First-principles data

optB88-vdW gives a 2D sheet of Ge$_{2}$SSe a CBM depth below vacuum of 3.34 eV.

DFT (LDA) gives a 2D sheet of SnGeBi$_{4}$Te$_{8}$ (+3% in-plane uniaxial strain perpendicular to the shortest lattice vector) a CBM depth below vacuum of 4.84 eV.

DFT (PBE) predicts that a sheet of Ge4NH4Cl (remark: doubtful) has a CBM depth below vacuum of 3.13 eV.

DFT (PBEsol) gives a 2D sheet of bismuth(III) sulfide (Bi$_{2}$S$_{3}$) (-1% in-plane biaxial strain) a CBM depth below vacuum of 5.21 eV.

DFT (PBE) gives a 2D sheet of HfZrSnS$_{6}$ (-1.2% in-plane biaxial strain) a CBM depth below vacuum of 5.80 eV.

DFT (r2SCAN) predicts that a 2D sheet of WMoSe$_{4}$ has a CBM depth below vacuum of 3.89 eV.

DFT (r2SCAN) gives a 2D sheet of molybdenum disulphide (MoS$_{2}$) (uniaxially strained by +1.5% along a shortest lattice vector) a CBM depth below vacuum of 4.48 eV.

DFT (PBE) gives a sheet of NiI2 a CBM depth below vacuum of 4.87 eV.

PBE+SOC predicts that a 2D sheet of germanium monosulfide (GeS) has a CBM depth below vacuum of 3.19 eV.

hybrid DFT (HSE06) predicts that a 2D sheet of SnSb$_{2}$Te$_{4}$ (+0.8% in-plane biaxial strain) has a CBM depth below vacuum of 4.41 eV.

HSE03 gives a 2D sheet of GeSSe (cell parameters taken from SnSSe) (remark: doubtful) a CBM depth below vacuum of 6.08 eV.

DFT (LDA) predicts that a sheet of Hf3SSe3Te2 has a CBM depth below vacuum of 5.06 eV.